Calculated properties

* Pt3Ge2 (Pnma), (010)-oriented surface, terminated by Ge over 2 Pt: r2SCAN work function Φ 4.8 eV
* beta-Ga2O3 (C2/m), Mg on Ga's site next to Sn on Ga's site: PBE0 (+/0) donor level above the valence band 0.88 eV